| compound | space group | system | functional | distance from germanium to the furthest atom in its first coordination sphere [angstrom] | out-of-plane strain ε_⊥ for the (100) orientation [%] |
|---|---|---|---|---|---|
| GeSi2O6 | C2 | -0.8% biaxial strain in the (100) plane | PBEsol | 1.742 | 0.472 |